Calculated properties

| Formula | Symmetry | System | Functional | Result | observed |
|---|---|---|---|---|---|
| anatase-type O2Sn | - | - | GGA-PBE | density 5.863 g/cm³; mean distance to the nearest neighbour 2.087 Å; lattice constant a 4.056 Å; lattice constant c 10.38 Å; mean distance from the Sn site to its 6 nearest neighbours 2.092 Å | O2Sn (cassiterite, P42/mnm): density 6.99 g/cm³ (gem-quality mineral) |
| Ge2NbTi | Pmmm | same cell size and shape as HfTiGe2 | r2SCAN+rVV10 | computed band gap 0.00 eV | - |